DFT results

Compound & Symmetry & System & Method & γ$_{surf}$ [J m-2] \\
\hline
Cu$_{3}$SiO$_{4}$ & #66 & (102) surface & r²SCAN+U+rVV10 & 1.02 \\
TaCo2B2 & C2/m & (20-1) surface & DFT (r2SCAN) & 2.91 \\
Gd$_{8}$Al$_{7}$SiO$_{24}$ & #2 & (010) surface & DFT (r2SCAN) & 1.54 \\
CuMg$_{2}$InSe$_{4}$ & #8 & (001) surface & DFT (r2SCAN) & 0.43 \\
MnAsS$_{3}$ & #12 & (100) surface & r²SCAN+rVV10 & 0.56 \\
lanthanum(III) tungstate & #15 & (010) surface & DFT (r2SCAN) & 0.49 \\
SrWN$_{3}$ & #12 & (111) surface & DFT (r2SCAN) & 0.82 \\
Ga$_{2}$SiS & #122 & (102) surface & r²SCAN+rVV10 & 0.95 \\
Pd$_{3}$Bi$_{2}$S$_{2}$ & #199 & (310) surface & r²SCAN+rVV10 & 0.87 \\
Ba2Pd17 & R-3m & (0001) surface & DFT (r2SCAN) & 1.37 \\
Pt$_{2}$Te & #194 & (11-23) surface & DFT (r2SCAN) & 0.79 \\
Zn$_{8}$TeSe$_{7}$ & #216 & (331) surface & r²SCAN+rVV10 & 0.66 \\